First-principles data

Within r2SCAN, K2Pb2Ge2O7 (P-3) is found to have an average self-force constant of K of 37 N/m, an average self-force constant of Pb of 188 N/m, an average self-force constant of Ge of 571 N/m and an average self-force constant of O of 225 N/m.

Within r2SCAN, ordered Mg0.125Cd0.875O (P3m1) is found to have an average self-force constant of Mg of 184 N/m, an average self-force constant of Cd of 148 N/m and an average self-force constant of O of 160 N/m.